Calculated properties

According to HSE06, BaSrAuGa in R3m has a calculated energy band gap of 0.00 eV.

According to r2SCAN, Ga2Te3 in Imm2 has a calculated energy band gap of 0.54 eV. In experiments on Ga2Te3 (sphalerite type, F-43m), the band gap is 1.1 eV.

At the TASK level, ScAl4Sb3P2 in P1 shows a calculated energy band gap of 1.91 eV.

According to HSE06, β-SrCN2 in R-3m (P = 4 GPa) has a calculated energy band gap of 4.53 eV.

At the HSE06 level, ScPt2Pb in Fm-3m shows a calculated energy band gap of 0.00 eV.

According to AM05, ordered Ta0.25Nb0.75Mo in Pmmm has a calculated energy band gap of 0.00 eV.

At the B3LYP level, ScNaSe2 in R3m (on the lattice of ScAgSe2) shows a calculated energy band gap of 2.91 eV.

According to GW (G₀W₀@r2SCAN), BaPdO3 in P63mc has a calculated energy band gap of 3.26 eV.

At the TASK level, MgMnPt2 in Pmmm (P = 3 GPa) shows a calculated energy band gap of 0.00 eV.

According to HSE12, Ti6O in Cmmm has a calculated energy band gap of 0.00 eV.

At the HSE06 level, La2Zn3 in P-3m1 (lattice parameters set to Sr2Zn3 values) shows a calculated energy band gap of 0.00 eV.

According to PBEsol, ordered Ga0.2Al0.8As in R3m has a calculated energy band gap of 1.23 eV.

At the MS-B86bl level, ordered Sc2P0.5As0.5Bi in P2/m shows a calculated energy band gap of 0.00 eV.

At the HISS level, SnSeTe in P-3m1 (+3% (0001) biaxial strain, out-of-plane dimension fixed) shows a calculated energy band gap of 0.00 eV.

At the r2SCANh level, CsKCd2As2 in P-3m1 shows a calculated energy band gap of 0.65 eV.

At the HSE06 level, ordered Sn0.5Ge0.5S0.5Se0.5 in R3m (ε_biax = +4.5% in the (0001) plane) shows a calculated energy band gap of 0.56 eV.

At the HSE06 level, ZrNiCuZn in F-43m shows a calculated energy band gap of 0.00 eV.

According to HSE06, B1 CdSe (ε_biax = +1% in the (001) plane) (remark: doubtful) has a calculated energy band gap of 0.49 eV. In experiments on unstrained CdSe (hexagonal, P63mc), the band gap is 1.7 eV.

According to PBEsol, high-temperature hexagonal BaAl2O4 (+1.5% [0001] uniaxial strain) has a calculated energy band gap of 3.98 eV. Experiment gives unstrained BaAl2O4 (P63) a band gap of 5.8 eV (approximate).

At the r2SCANh level, Pb2CdSn2S5 in R-3m (ε_biax = +0.75% in the (0001) plane) shows a calculated energy band gap of 0.79 eV.

At the HSE06 level, Au2HgGeS2Te2 in C2 shows a calculated energy band gap of 1.70 eV.

At the DD-r2SCANH+SOC level, NaLi2F3 in Immm shows a calculated energy band gap of 13.54 eV.

At the DD-r2SCANH+SOC level, Fr2KSbH2F4 in I4/mmm shows a calculated energy band gap of 4.01 eV.

According to HSE06, B3PAsSb in P3m1 (ε_biax = -1.5% in the (0001) plane) has a calculated energy band gap of 0.93 eV.

At the HSE06 level, ordered Cd0.5Zn0.5PbAs2 in I-4 shows a calculated energy band gap of 0.00 eV.

At the HSE06 level, BiGa3Te6 in R3m (lattice parameters set to BiSb3Te6 values) shows a calculated energy band gap of 0.00 eV.

At the PBEsol level, RuNi2Cu in P-6m2 (ε_biax = -0.5% in the (11-20) plane) shows a calculated energy band gap of 0.00 eV.

According to r2SCAN+D3(BJ), Ga3PSb2 in P3m1 (P = 1 GPa) has a calculated energy band gap of 0.00 eV.

At the PBE0 level, Rb2ZrClI3Br2 in Cm shows a calculated energy band gap of 3.67 eV.

At the LAK level, MgZn2N2 in P-3m1 (-1% biaxial strain in the (0001) plane) shows a calculated energy band gap of 0.91 eV.

At the HSE06 level, AgCu2AlO4 in I-42m shows a calculated energy band gap of 2.35 eV.

At the HSE12 level, V2MoO8 in Cmm2 (-0.75% uniaxial strain along [010]) shows a calculated energy band gap of 2.68 eV.